Calculated properties

Q: What does r²SCAN + T-matrix and Boltzmann transport give for P at the O position in corundum-type gallium(III) oxide (q = -1, n_def = 1 × 10²⁰ cm⁻³, no scattering by free carriers) (remark: this method missed its lab check on dopants that give free carriers; the defect's scattering is probably a little low)?
A: The average phonon-defect relaxation rate 1/τ at 1.5 THz, force-constant change only is 6.1 ns⁻¹, the average phonon-defect relaxation rate 1/τ at 2 THz, force-constant change only is 30 ns⁻¹, the average phonon-defect relaxation rate 1/τ at 3 THz, force-constant change only is 200 ns⁻¹, the average phonon-defect relaxation rate 1/τ at 4 THz, force-constant change only is 130 ns⁻¹, the average phonon-defect relaxation rate 1/τ at 6 THz, force-constant change only is 120 ns⁻¹ and the average phonon-defect relaxation rate 1/τ at 8 THz, force-constant change only is 160 ns⁻¹.